Within hybrid DFT (HSE06), NbTi₃Sb₂P₂ (P3m1, trigonal) (+3% uniaxial deformation along [0001]) is found to have a calculated band gap of 0.0 eV.
Within evGW@r2SCAN, GaAlS₂Se (Cm, monoclinic) (uniaxial strain ∥ [010]: +2.4%, transverse dimensions constant) is found to have a calculated band gap of 3.8 eV.